DFT results

Formula	Space group	Functional	Result
orthorhombic Ga2TaAsO8	#65	DFT (PBEsol)	frequency of the lowest Γ-point optical mode (negative values denote imaginary frequencies) -76.30 cm-1
hexagonal CuSnBi	#186	vdW-DF3-opt2	mean atomic volume 24.5 Å^3/atom